Task: estimate the r2SCAN+rVV10 result for neutral Sn on the Ge site (Sn(Ge)) (site 5 of 6) in ordered Sn0.25Ge0.75 in P3m1 (in the tin-rich limit, using a cell of 32 atoms) (remark: doubtful: it includes the strain energy of another functional's geometry).
Answer: formation energy 0.16 eV